With DFT-r2SCAN, we obtain for HgCdTe$_2$ in R3m a G$_{VRH}$ of 13.87 GPa, an E$_{VRH}$ of 37.32 GPa, an elastic modulus C$_{11}$ of 63.14 GPa, an elastic modulus C$_{12}$ of 31.09 GPa and an elastic modulus C$_{13}$ of 26.71 GPa.
Calculations on Nb$_2$WMo in Pmm2 with PET-MAD-S 1.6 (machine-learned potential) yield a volume per atom of 16.9 Å3/atom.
With DFT-PBE, we obtain for Cd$_2$As$_3$I in C2/c (+4.5% biaxial strain parallel to (001), zero out-of-plane strain) a directional harmonic mean hole mass ⟨1/m$_h$*⟩⁻¹ of 0.483 m_e.
With DFT-PBEsol, we obtain for InSn in P63/mmc a lowest optical phonon frequency at Γ (imaginary shown as negative) of 75.99 cm⁻¹.
With PET-MAD-S 1.6 (machine-learned potential), we obtain for Sc6CoTe2 in P-62m a volume per atom of 21.6 Å3/atom.
With HSEsol, we obtain for a free-standing 2D crystal of NiSbS$_3$ (remark: doubtful: a missing or small moment may come from starting with too little spin, or none) an EA of 4.67 eV.
Calculations on LiCH3O3 in Pna21 (-1.5% biaxial strain in the (001) plane) with PBEsol+D3 yield a directional harmonic mean hole mass ⟨1/m$_h$*⟩⁻¹ of 4.828 m_e.
Calculations on D022 MoAl$_3$ (uniaxial strain ε = -0.8% along [110]) with DFT-PBE yield a DOS near E$_F$ (about ±0.2 eV) of 0.765 states/eV per atom, a mean Fermi speed of 3.140 10⁵ m/s, an E$_{strain}$ of 0.838 meV atom⁻¹ and an axial stress under uniaxial loading (tensile positive) of -2.271 GPa.